At the r²SCAN level, N trapped at a vacancy in rhenium [P6₃/mmc] (vacancies in equilibrium, under 1 bar each of NH3 and H2, if no compound forms) (remark: not checked against measurements) shows a log10 of the equilibrium concentration of dissolved N in atoms per host atom at 100 °C of -39.8, a log10 of the equilibrium concentration of dissolved N in atoms per host atom at 400 °C of -21.2 and a log10 of the equilibrium concentration of dissolved N in atoms per host atom at 800 °C of -12.4.